Computed values

We ran r2SCAN on BaPdPtAl5 in Imm2 and found that its main component Vzz of the EFG tensor at Pt is -2.70 ×10²¹ V/m² and its ηQ(Pt) is 0.95.
When Rb2(O2)2Cl in P42/mnm is calculated with HSE06, the computed band gap is 0.2 eV.
We ran r²SCAN+rVV10 on Ba2Ni in C2/m and found that its average net Bader charge per Ba atom is 0.55 e and its average net Bader charge per Ni atom is -1.05 e.
We ran r²SCAN+SOC on Ni2CrS4 in Imma and found that its Cr orbital magnetic moment (spin quantization axis along c) is -0.013 μ_B and its orbital moment μL of Cr for b-axis magnetisation is -0.013 μ_B.
When TlOs(SO4)2 in C2/m is calculated with r2SCAN, the ηQ(S) is 0.19.
We ran r²SCAN with hybrid band edges on the amorphous Al0.8Si0.2O0.36N0.83/GaN insulator-semiconductor interface (remark: a learned potential made the glass; this method missed its lab check) and found that its valence band offset (barrier for holes) is -0.457 eV.
We ran r²SCAN with HSE06 band edges on a Cd antisite on the Mg site (Cd_{Mg}) in MgCd3O4 in Pmmm (at the chemical potential limit most favorable to the defect) (remark: Its formation energy is below zero at every Fermi level, so either the crystal takes up this defect in bulk, or a competing phase that would limit it isn't listed) and found that its defect formation energy ΔHD,q (q = 0, EF = EV) is -0.55 eV.
We ran r²SCAN with HSE06 band edges on Ge vacancy in Bi4Ge3O12 in I-43d and found that its N_unpaired (q = +4) is 2.
When WCrB2 in Amm2 is calculated with r2SCAN (remark: With all its spins parallel, the crystal lies 65 meV per spin above this order in r2SCAN, which is far more than in the model. So its spins don't follow the model, and none of these values can be relied on), the Weiss temperature is 285 K.
We ran HSE06+SOC on 2-manganese tetraphosphide in P-1 and found that its intrinsic conductivity normalised by the scattering time τ along the axis of highest σ at 900 K is 0.0012 ×10¹⁸ per Ω m s, its undoped electrical conductivity normalised by relaxation time τ (second principal axis, 900 K) is 0.0010 ×10¹⁸ per Ω m s and its σ3/τ (undoped, 900 K) is 0.00050 ×10¹⁸ per Ω m s.
When K2CuFeCl6 in Fm-3m is calculated with r²SCAN+SOC, the magnetic anisotropy constant K is -0.050 MJ/m³ and the MAE is -0.073 meV per magnetic atom.
When a Mo substitutional on vanadium (Mo_{V}) in tetragonal zircon bismuth vanadate is calculated with DD-RSH-CAM (remark: further charges may be stable), the E(0/+) - E_VBM is 2.74 eV and the E_CBM - E(0/+) is 1.93 eV.